crystal & symmetry & system & theory & remark & result \\
\hline
gaseous InF3(thf) & - & name: trifluoro(tetrahydrofuran)indium & ωB97M-V without VV10//ωB97X-D3(BJ) & not checked against measurements & mean static electronic polarizability 11.9 Å³ \\
pristine RuAl (110) facet & - & Co atom (bonded to 6 C, and to 2 Al and 2 Ru of the surface) of intact adsorbed CoCp2, adsorption density 1.00 nm⁻² & r2SCAN on r2SCAN+rVV10 geometries & partly dissociated, with a bond stretched by over 18%; at best metastable, as a reacted form is lower & Bader charge of Co (ground state) 0.16 e; Bader charge of Co (with the core hole, counting its charge) 0.13 e; adsorbate's gain of Bader electrons with the core hole (which overstates the charge transfer) 0.88 \\
diffusion of the Sc vacancy along the coincidence interface of Al3Sc(111) with Ti(0001) & - & surface cell ratio 1:4, misorientation 0°, Ti strain ε1 = -1.6%, ε2 = -1.6% & r²SCAN & this method missed its lab check; an idealized interface & migration barrier (along [10-1]) 2.35 eV; migration barrier (along [-12-1]) 2.35 eV; migration barrier in the easiest direction minus the bulk's -1.53 eV; migration barrier in the easiest direction minus the bulk's, plus the segregation energy -1.56 eV \\
amorphous In-Ga-Zn oxide (In:Ga:Zn = 1:2:1) & - & Zn atom (neighbours O at 1.99, 2.05, 2.06 and 2.08 Å; H at 1.60 Å; nearest metal Ga at 2.79 Å; 1.6 Å from the defect) at interstitial H (charge 0; as H on metal; nearest metals Zn at 1.6 Å, Ga at 2.6 Å, Zn at 3.2 Å, Ga at 3.4 Å and In at 3.4 Å) & HSE06 on r2SCAN geometries & a learned potential made the glass; the structure isn't a minimum in HSE06; this form is never the stable one in HSE06 & net s spin on the atom (in its PAW sphere) -0.007 electrons; net p spin on the atom (in its PAW sphere) 0.030 electrons; net d spin on the atom (in its PAW sphere) 0.093 electrons \\
non-crystalline In-Zn oxide of metal composition In:Zn = 1:5 & - & Zn atom (bonded to 4 O; 3.49 Å from the defect) at an O vacancy holding two H (charge +2; as one H on metal and a hydroxyl; the missing O was bonded to 1 In and 3 Zn; nearest metals Zn at 1.9 Å, Zn at 2.2 Å, In at 2.3 Å, Zn at 2.8 Å and Zn at 3.1 Å) & LAK on r2SCAN geometries & such values missed their lab check; a learned potential made the glass & quadrupole coupling C_Q of ⁶⁷Zn 13.9 MHz \\
bare Ru(0001) versus methylated amorphous SiO$_2$ (a model of SiOCH), with 2.8 Si-CH$_3$ and 1.4 OH per nm² & - & initial uptake of RuO4 after the inhibitor (dimethylamino)trimethylsilane (100 Pa; a layer with a one-molecule gap in each cell wherever it stays, which leaves SiOCH with none), under 10 Pa of precursor & transition-state theory on rev-vdW-DF2//r2SCAN+rVV10 (no better than guessing on published processes) & this method missed its lab check on sticking probabilities; first steps on ideal surfaces, not a film's selectivity; one patch of a glass that a learned potential made; the slab may have a lower form; this approach missed its lab check on selectivity; uptake on Ru(0001) may be too high; uptake on SiOCH may be too low & log10 of the uptake rate on Ru(0001) over that on SiOCH (150 °C) 13.8; log10 of the uptake rate on Ru(0001) over that on SiOCH (250 °C) 11.9; log10 of the uptake rate on Ru(0001) over that on SiOCH (350 °C) 10.6 \\
beta-Si3N4 & P63/m & C on N's site next to P on Si's site, in its lowest form at each charge & HSE & its two charges lie on unlike sites or axes; not checked against measurements & transition level above valence band (+1/0) 1.01 eV; pressure coefficient of the transition level's height above the valence band (+1/0) -5 meV/GPa; pressure coefficient of the transition level's depth below the conduction band (+1/0) 19 meV/GPa \\
an adlayer of Cp on Si-terminated CoSi2(111) & - & 1.49 nm² cell & optB88-vdW//rev-vdW-DF2 & not checked against measurements & mean formation energy per adsorbate (5.4 per nm², against CH4(g) and H2(g)) 6.02 eV \\
aqueous cleavage of the Hf-O bond of Hf(OH)3-OTi(OH)3 (a cluster model of doped or mixed HfO2) by HF2⁻ & - & extra explicit waters: 3, etchant: 1 M, path: new group binds to the metal first & ωB97M-V/C-PCM//B3LYP-D4 & this method missed its lab check; includes the metal's uptake of water; the metal may hold too few waters; forms with a further bridge, which can be much lower, were left out & Gibbs energy of the fourth transition state relative to the separated reactants (Hf-O breaks, 25 °C) -81.3 kJ/mol; Gibbs energy of the product complex relative to the separated reactants (25 °C) -125.4 kJ/mol \\
aluminium nitride (AlN) & - & Zr atom occupying an Al lattice site, charge +1, atom: N with 3 Al at 1.89 to 1.91 Å and 1 Zr at 2.04 Å, 2.0 Å from the defect & PBEsol ΔSCF on r2SCAN geometries & such values missed their lab check & core-level N 1s binding-energy shift (relative to the perfect crystal) 0.54 eV \\
4H-carborundum & - & In atom occupying a C lattice site, Wyckoff 2b site, 4-fold coordinated by Si, mean neighbour distance 1.88 Å & DD-RSH-CAM & this method missed its lab check & transition level above valence band (+1/0) 1.80 eV; transition level below conduction band (+1/0) 1.54 eV; transition level above valence band (0/-1) 2.22 eV; transition level below conduction band (0/-1) 1.12 eV \\
*BH$_3$ → *BH$_2$ + *H on Mo(110) predosed with oxygen to 8.0 atoms nm⁻² & - & simulation cell of 1.12 nm² in the surface plane & RPBE//rev-vdW-DF2 & not checked against measurements; the layer rearranges into a higher form than its reference, and a lower one may exist & reaction energy (each species adsorbed separately) -0.12 eV \\
initially bare monoclinic HfO$_2$ ($\bar{1}$11) surface at a HCl coverage of 3.1 nm⁻² & - & lateral cell area of 1.31 nm² & r2SCAN+rVV10 & a rebuilt layer, which a real surface needn't reach & highest occupied level of the slab (relative to vacuum) -7.47 eV; lowest unoccupied level of the slab (relative to vacuum) -3.12 eV \\
gaseous MoCl2 & - & name: molybdenum dichloride & CCSD(T)//ωB97X-D3(BJ) & not checked against measurements & vertical ionization energy 8.78 eV; adiabatic ionization energy 8.62 eV; vertical electron affinity 1.73 eV; adiabatic electron affinity 2.45 eV; anion vertical detachment energy 2.76 eV \\
amorphous Ta$_2$O$_5$ with 4.7 OH per 100 Å² of surface & - & reaction [C5H7O2]* + HfCl4 → Cl* + [C5H7O2]HfCl3* at a full inhibitor layer of acetylacetone (enol) (bound by Hacac + OH* → C5H7O2* + H2O; 3.1 per nm²), lateral cell area: 1.27 nm² & ωB97M-V//r2SCAN+rVV10 & not checked against measurements; from a constrained structure, not a true saddle; one patch of a glass that a learned potential made; the slab has a lower form; the top may be a constrained point on the way into the layer & transition-state energy (relative to the separated reactants) -0.85 eV \\
Pt(CO)$_2$⁻ + NH$_3$⁺ ion-pair channel of gas-phase Pt(CO)$_2$(NH$_3$) under electron impact & - & - & CCSD(T)//ωB97X-D3(BJ) & not checked against measurements & thermochemical threshold energy at 0 K 9.67 eV \\
a-InGaZnO$_4$ (cooling rate 270 K/ps) & - & Ga atom (neighbours O at 1.84, 1.86, 2.01 and 2.13 Å; H at 1.65 Å; nearest metal Zn at 3.00 Å; 1.65 Å from the defect) at an O vacancy holding two H (charge +2; as one H on metal and a hydroxyl; the missing O was bonded to 2 In, 1 Ga and 1 Zn; nearest metals Ga at 1.7 Å, Zn at 2.2 Å, In at 2.3 Å, In at 2.3 Å and In at 3.7 Å) & r2SCAN ΔSCF & not checked against measurements; a learned potential made the glass; without the cell's charged background, about 0.2 eV higher per unit of positive charge & core-level Ga 2p binding-energy shift (relative to its element's mean in the defect-free film) 0.58 eV \\
W_3/W$_2$N(001), tetragonal β-Mo$_2$N prototype, unterminated & - & most favorable adsorption geometry found, cluster unreacted with the surface & r2SCAN+rVV10 & this method missed its lab check; rests on an intact structure that is metastable against reacting with the surface; the slab's magnetism may be an artefact; the surface is metastable, as it has a lower form & binding energy per atom against isolated adatoms (positive if bound) 0.70 eV; energy to detach one atom as an isolated adatom 1.43 eV; energy per atom relative to the bulk metal 1.85 eV; binding energy per atom against free atoms (positive if bound) 6.50 eV \\
an intermediate of the gas-phase addition MoO2Br2 + HCHO → Mo(HCOO)(OH)Br2 & - & singlet, whose only reacting bonds are the old H-C and the new C-O & PBE0-D3(BJ)//ωB97X-D3(BJ) & not checked against measurements & enthalpy at 298 K relative to the separated reactants -7.7 kJ/mol \\
O⁺ fragment ion production via e⁻ + NbOF → NbF + O⁺ + 2e⁻ in the gas phase & - & - & r2SCAN-D4//ωB97X-D3(BJ) & not checked against measurements & thermochemical threshold energy at 0 K 21.23 eV \\
polar orthorhombic (Pca21) HfO2 with In on 3.12% of the cation sites and Ta on 3.12% of the cation sites & - & stress-free, one quasi-random Hf30InTaO64 cell, single domain, axis 1 the long one and 3 along the polarization as counted from fluorite & GGA-PBEsol & not checked against measurements & elastic constant C44 90 GPa; elastic constant C55 90 GPa; elastic constant C66 131 GPa \\
amorphous Al2O3 with 7.2 OH per nm² & - & reaction [C5H7O2]* + Mo(NMe2)4 → NMe2* + [C5H7O2]Mo(NMe2)3* (Mo(NMe2)4 = tetrakis(dimethylamido)molybdenum) at a full inhibitor layer of acetylacetone (enol) (bound by Hacac + OH* → C5H7O2* + H2O; 3.6 per nm²), 1.11 nm² cell & r2SCAN+rVV10 & not checked against measurements; a higher saddle may lie on the way; from a constrained structure, not a true saddle; one patch of a glass that a learned potential made; the slab has a lower form & transition-state energy (relative to the separated reactants) 1.55 eV; activation barrier (from the adsorbed state) 2.18 eV \\
alpha-quartz silicon(IV) oxide & P3$_2$21 & Sb atom occupying a Si lattice site, ground-state configuration in each charge state & r²SCAN & the supercell may bias an open shell's anisotropy; not checked against measurements & slope of the formation energy with tensile biaxial strain in the (001) plane (charge 0) -39 meV/%; slope of the formation energy with tensile strain under uniaxial stress along [100] (charge 0, minimum over orientations) -24 meV/%; slope of the formation energy with tensile strain under uniaxial stress along [100] (charge 0, maximum over orientations) -1 meV/% \\
gaseous CHBr & - & name: bromomethylene & r2SCAN-D4//ωB97X-D3(BJ) & a ground state's spin is unsure & adiabatic ionization energy 8.93 eV \\
CO adsorbed on Al-terminated γ-TiAl(110) & - & - & RPBE//rev-vdW-DF2 & the same calculation in rev-vdW-DF2 missed its lab check on binding energies & harmonic free energy of adsorption at 10 Pa (200 °C) 0.31 eV; harmonic free energy of adsorption at 10 Pa (300 °C) 0.55 eV; harmonic free energy of adsorption at 10 Pa (400 °C) 0.80 eV \\
gas-phase ion-pair formation e⁻ + AlMe3(NH3) → AlMe3⁻ + NH3⁺ + e⁻ & - & - & r2SCAN-D4//ωB97X-D3(BJ) & not checked against measurements & thermochemical threshold energy at 0 K 10.88 eV \\
gas-phase reaction SiH2(NHtBu)2 → Si(NHtBu)2 + H2 & - & - & PBE0-D3(BJ) & - & reaction enthalpy at 298 K 133.2 kJ/mol; reaction entropy at 298 K and 1 bar 116 J/(mol K) \\
rock-salt mercury(II) telluride & Fm$\bar{3}$m & r2SCAN-optimized geometry & GGA-PBEsol & without dispersion, so weakly bound layers or chains may lie too far apart; the lattice has imaginary phonons at 295 K in one or more functionals & mean Fermi velocity 9.31 ×10⁵ m/s \\
wurtzite-type GaN with lanthanum substituted on 8.33% of the cation sites & - & (0001) layer under equibiaxial strain of +3%, one Ga$_{44}$La$_4$N$_{48}$ special quasi-random cell, domain-wall-free polarity inversion through the h-BN-like layered structure & GGA-PBEsol & the same calculation in r2SCAN+rVV10 missed its lab check; real films switch at far lower fields & intrinsic coercive field from the path's steepest slope (forward) 30.5 MV/cm; intrinsic coercive field from the path's steepest slope (backward) 30.3 MV/cm \\
amorphous SiOCN with 11% H (modelled as Si40O40N18C10H14) & - & reaction Si-O + NH3 → Si-NH2 + H-O of one molecule with one Si-O bond, at one 1.65 Å bond picked for a low transition state and for a low product, with the attacked Si bonded to 2 O and 2 N, and the leaving O to 2 Si at an angle of 134° to the bond & rev-vdW-DF2 on r2SCAN+rVV10 geometries & not checked against measurements; the glass is a bond-switching model & energy of the molecule beside the bond before it reacts (relative to the free gas and the empty glass) -0.63 eV \\
Yb-substituted Pbca Hf$_{0.5}$Zr$_{0.5}$O$_2$ (antipolar orthorhombic), Yb/(all cations) = 12.5%, compensating O vacancy site fraction = 3.12% & - & stress-free, Hf$_{14}$Zr$_{14}$Yb$_4$O$_{62}$ SQS supercell, one configuration & HSE06 on r2SCAN+rVV10 geometries & not checked against measurements; 4f levels left out & calculated band gap (counting any defect levels) 5.33 eV \\
otherwise H-passivated Si(001)-2×1 surface with rebonded SB steps & - & reaction H2O(g) → OH* + H* (dissociative adsorption) at the two atoms of the upper terrace's last dimer (bare Si and bare Si), 4.73 nm² slab cell & RPBE//r2SCAN+rVV10 & not checked against measurements & adsorption energy before reaction (negative if bound) -0.32 eV; reaction energy (from the separated reactants to the product) -2.22 eV \\